DFT results

* CdSrB$_{2}$O$_{5}$ (No. 15): DFT (r2SCAN) electron Fröhlich coupling constant 2.48, binding energy of the electron polaron 139 meV, electron polaron mass 0.80 m_e, average longitudinal optical (LO) phonon energy 54 meV
* TaO$_{5}$P (No. 85): DFT (r2SCAN) electron Fröhlich coupling constant 3.56, binding energy of the electron polaron 331 meV, electron polaron mass 5.0 m_e, hole Fröhlich coupling constant 3.73, polaronic binding energy of a hole 348 meV, average longitudinal optical (LO) phonon energy 88 meV